First-principles data

crystal	system	theory	remark	result
underdense amorphous InGaZnO₄ of density 5.24 g/cm³	O atom (of a hydroxyl; neighbours Ga at 1.88 Å (which has 4 O), Zn at 1.93 Å (4 O); H at 1.005 Å; 1.0 Å from the defect) at interstitial H (charge +1; as a hydroxyl; nearest metals Ga at 2.5 Å, Zn at 2.5 Å, Zn at 2.9 Å, In at 3.1 Å and In at 3.4 Å)	HSE06 on r2SCAN geometries	such values missed their lab check; a learned potential made the glass	quadrupole coupling C_Q of ¹⁷O 7.14 MHz; field-gradient asymmetry η 0.40
amorphous In-Ga-Zn-O (In:Ga:Zn = 2:1:1)	O atom (bonded to 2 In, 1 Ga and 1 Zn; 3.06 Å from the defect) at interstitial H (charge -1; as H on metal; nearest metals Zn at 1.5 Å, Ga at 2.1 Å, In at 2.6 Å, In at 3.2 Å and Ga at 3.5 Å)	LAK on r2SCAN geometries	such values missed their lab check; a learned potential made the glass; usually not the lowest form at this charge	quadrupole coupling C_Q of ¹⁷O -2.24 MHz
amorphous In-Ga-Zn-O (In:Ga:Zn = 1:3:2)	O atom (bonded to 3 Ga; 3.09 Å from the defect) at interstitial H (charge +1; as a hydroxyl; nearest metals Ga at 2.3 Å, Zn at 2.4 Å, Ga at 3.3 Å, Zn at 3.3 Å and Zn at 3.4 Å)	HSE06 on r2SCAN geometries	such values missed their lab check; a learned potential made the glass	quadrupole coupling C_Q of ¹⁷O 5.95 MHz
amorphous In-Ga-Zn-O (In:Ga:Zn = 4:1:1)	O atom (bonded to 2 In and 1 Ga; to 2 In and 2 Ga without the defect; 2.51 Å from the defect) at an O vacancy holding one H (charge -1; as H on metal; the missing O was bonded to 2 In and 1 Ga; nearest metals In at 1.7 Å, In at 1.8 Å, In at 2.1 Å, In at 3.0 Å and In at 3.6 Å)	r2SCAN	such values missed their lab check; a learned potential made the glass; it may ionize in a larger cell; metals trap two of the electrons, and in HSE06 such forms are almost never as stable as charge +1	quadrupole coupling C_Q of ¹⁷O 4.54 MHz; field-gradient asymmetry η 0.15
amorphous GaZnO_x (Ga/Zn = 1/1)	O atom (bonded to 1 Ga and 3 Zn; 3.01 Å from the defect) at an O vacancy holding one H (charge +1; as H on metal; the missing O was bonded to 1 Ga and 3 Zn; nearest metals Zn at 1.7 Å, Zn at 1.8 Å, Zn at 2.6 Å, Ga at 3.2 Å and Ga at 3.2 Å)	LAK on r2SCAN geometries	such values missed their lab check; a learned potential made the glass; includes a lasting rearrangement of the glass	quadrupole coupling C_Q of ¹⁷O -2.06 MHz
glassy Ga₂O₃	O atom (bonded to 3 Ga at 1.91 to 2.04 Å), defect-free, quenched sample 4	HSE06 on r2SCAN geometries	such values missed their lab check; a learned potential made the glass	quadrupole coupling C_Q of ¹⁷O 4.52 MHz
amorphous In-Ga-Zn oxide (In:Ga:Zn = 5:1:3)	O atom (bonded to 2 In, 1 Ga and 1 Zn at 1.95 to 2.34 Å), defect-free, quenched sample 4	LAK on r2SCAN geometries	such values missed their lab check; a learned potential made the glass	quadrupole coupling C_Q of ¹⁷O -1.93 MHz
amorphous In-Ga-Zn-O (In:Ga:Zn = 4:2:3)	O atom (bonded to 3 In and 1 Ga; 2.97 Å from the defect) at interstitial H (charge -1; as H on metal; nearest metals In at 1.7 Å, In at 2.4 Å, In at 3.1 Å, Zn at 3.3 Å and Zn at 3.6 Å)	LAK on r2SCAN geometries	such values missed their lab check; a learned potential made the glass; usually not the lowest form at this charge; the sign means little, as η is near 1	quadrupole coupling C_Q of ¹⁷O 1.99 MHz
amorphous In-Ga-Zn oxide (In:Ga:Zn = 2:1:2)	O atom (bonded to 2 In and 1 Ga; to 3 In and 1 Ga without the defect; 3.51 Å from the defect) at interstitial H (charge -1; as a hydroxyl; nearest metals Zn at 2.3 Å, Zn at 2.4 Å, In at 2.5 Å, In at 2.7 Å and In at 3.3 Å)	r2SCAN	such values missed their lab check; a learned potential made the glass; metals trap two of the electrons, and in HSE06 such forms are almost never as stable as charge +1; includes a lasting rearrangement of the glass; the sign means little, as η is near 1	quadrupole coupling C_Q of ¹⁷O 3.96 MHz; field-gradient asymmetry η 0.94
amorphous In-Ga-Zn-O (In:Ga:Zn = 1:1:4)	O atom (bonded to 1 In, 1 Ga and 2 Zn; 2.97 Å from the defect) at an O vacancy holding one H (charge +1; as H on metal; the missing O was bonded to 1 In and 2 Zn; nearest metals Zn at 1.8 Å, In at 2.0 Å, Zn at 3.0 Å, Zn at 3.1 Å and Ga at 3.1 Å)	HSE06 on r2SCAN geometries	such values missed their lab check; a learned potential made the glass; the sign means little, as η is near 1	quadrupole coupling C_Q of ¹⁷O 1.85 MHz
amorphous In-Ga-Zn-O (In:Ga:Zn = 1:3:6)	O atom (bonded to 1 Ga and 2 Zn at 1.86 to 1.99 Å), defect-free, quenched sample 2	HSE06 on r2SCAN geometries	such values missed their lab check; a learned potential made the glass	quadrupole coupling C_Q of ¹⁷O 4.37 MHz
amorphous In-Zn oxide (In:Zn = 1:5)	O atom (bonded to 3 In; 2.28 Å from the defect) at interstitial H (charge -1; as H on metal; nearest metals Zn at 1.7 Å, Zn at 1.7 Å, In at 2.7 Å, In at 3.0 Å and Zn at 3.0 Å)	r2SCAN	such values missed their lab check; a learned potential made the glass; usually not the lowest form at this charge	quadrupole coupling C_Q of ¹⁷O 4.39 MHz; field-gradient asymmetry η 0.39
amorphous In-Ga-Zn-O (In:Ga:Zn = 1:2:1)	O atom (bonded to 1 In, 1 Ga and 1 Zn at 1.80 to 2.06 Å), defect-free, quenched sample 3	LAK on r2SCAN geometries	such values missed their lab check; a learned potential made the glass	quadrupole coupling C_Q of ¹⁷O 4.82 MHz
amorphous InGaO_x (In/Ga = 1/2)	O atom (bonded to 1 In and 3 Ga; 3.04 Å from the defect) at an O vacancy (charge 0; the missing O was bonded to 1 In and 3 Ga; nearest metals In at 1.8 Å, Ga at 1.9 Å, Ga at 2.3 Å, Ga at 2.3 Å and Ga at 3.2 Å)	LAK on r2SCAN geometries	such values missed their lab check; a learned potential made the glass	quadrupole coupling C_Q of ¹⁷O -1.27 MHz
amorphous In-Ga-Zn-O (In:Ga:Zn = 2:1:3)	O atom (bonded to 1 In, 1 Ga and 2 Zn; to 1 Ga and 2 Zn without the defect; 3.41 Å from the defect) at interstitial H (charge +1; as a hydroxyl; nearest metals Zn at 2.3 Å, Zn at 2.4 Å, Ga at 2.5 Å, In at 2.9 Å and In at 2.9 Å)	LAK on r2SCAN geometries	such values missed their lab check; a learned potential made the glass	quadrupole coupling C_Q of ¹⁷O -2.55 MHz
amorphous InZnO_x (In/Zn = 5/1)	O atom (bonded to 2 In and 1 Zn; 2.62 Å from the defect) at interstitial H (charge -1; as a hydroxyl; nearest metals Zn at 2.5 Å, In at 2.6 Å, In at 2.8 Å, In at 2.9 Å and In at 2.9 Å)	LAK on r2SCAN geometries	such values missed their lab check; a learned potential made the glass; it may ionize in a larger cell; metals trap two of the electrons, and in HSE06 such forms are almost never as stable as charge +1; includes a lasting rearrangement of the glass; the sign means little, as η is near 1	quadrupole coupling C_Q of ¹⁷O 2.24 MHz
amorphous In2O3	O atom (neighbours In at 2.07 Å (which has 4 O), In at 2.11 Å (5 O), In at 2.17 Å (6 O); 2.59 Å from the defect) at an O vacancy holding one H (charge +1; as H on metal; the missing O was bonded to 3 In; nearest metals In at 1.9 Å, In at 2.3 Å, In at 2.4 Å, In at 3.4 Å and In at 4.0 Å)	r2SCAN	such values missed their lab check; a learned potential made the glass	quadrupole coupling C_Q of ¹⁷O 5.99 MHz; field-gradient asymmetry η 0.56
amorphous Ga-Zn oxide (Ga:Zn = 2:1)	O atom (bonded to 2 Ga and 1 Zn at 1.83 to 1.93 Å), defect-free, quenched sample 1	r2SCAN with semicore states	such values missed their lab check; a learned potential made the glass	quadrupole coupling C_Q of ¹⁷O 4.81 MHz
amorphous InGaO_x (In/Ga = 3/1)	O atom (bonded to 2 In and 1 Ga; 2.78 Å from the defect) at interstitial H (charge +1; as a hydroxyl; nearest metals In at 2.4 Å, Ga at 2.6 Å, In at 2.7 Å, In at 2.9 Å and Ga at 3.2 Å)	HSE06 on r2SCAN geometries	such values missed their lab check; a learned potential made the glass	quadrupole coupling C_Q of ¹⁷O 5.31 MHz
amorphous InZnO_x (In/Zn = 1/1)	O atom (bonded to 3 In and 1 Zn at 2.05 to 2.42 Å), defect-free, quenched sample 3	r2SCAN with semicore states	such values missed their lab check; a learned potential made the glass	quadrupole coupling C_Q of ¹⁷O 3.96 MHz